Within DFT-r2SCAN, K3Ba6Bi2SbO3 (C2/m) is found to have an energy of formation of -1.70 eV per atom.